Computed values

DFT-HSE06 run on ScFe5Ga7 (Cm, #8), neutral antisite scandium on the gallium sublattice (ScGa) (next to 5 Fe, 5 Ga and 2 Sc), 26-atom host supercell, chemical potentials taken from the elemental phases (remark: doubtful: it includes the strain energy of another functional's geometry) finished: defect formation energy = 0.55 eV
SCAN+rVV10 run on Ga2Al4P3Sb3 (P-4m2, #115), neutral aluminum vacancy (VAl) (site 2 of 2), 24-atom host supercell, chemical potentials taken from the elemental phases (remark: doubtful: it includes the strain energy of another functional's geometry) finished: defect formation energy = 3.35 eV
DFT-r2SCAN run on Ta2WTiC4 (Cmmm, #65), neutral antisite tantalum on the tungsten sublattice (TaW), 32-atom host supercell, chemical potentials taken from the elemental phases finished: defect formation energy = -1.73 eV
DFT (LDA) run on Ta6NbWC8 (Immm), neutral Ta vacancy (site 1 of 3), 32-atom cell, from the pure elements (remark: doubtful: it includes the strain energy of another functional's geometry) finished: defect formation energy = 4.80 eV